Simulation summary

* H_i close to the Ge(001)–HfO2 boundary, 0.1 Å into the Ge from interface 2, the lower (001) face of Ge against HfO2, bonded to 1 O at charge +1, bonded to 1 O at charge -1: r²SCAN (remark: one site in one model; a metastable level in HSE06; includes a wider rearrangement of the stack; the H stays a proton, with its electrons on the stack's own atoms; the same calculation in HSE06 missed its lab check) Fermi energy relative to the Ge VBM at which charge states 0 and -1 are equally stable 0.19 eV